Computed values

Calculations on a single Ru adatom on one layer of pseudomorphic Co on Cu(100) with transition-state theory on r²SCAN+rVV10 with PBEsol's prefactor (remark: not checked against measurements; the adatom is metastable, as it's lower once it enters or rearranges the surface; the added element's arrangement is assumed) yield a k_hop per path along the easiest direction (T = 25 °C) of 0.92 s⁻¹, a k_hop per path along the easiest direction (T = 100 °C) of 290 s⁻¹, a k_hop per path along the easiest direction (T = 250 °C) of 210000 s⁻¹ and a k_hop per path along the easiest direction (T = 400 °C) of 8e+06 s⁻¹.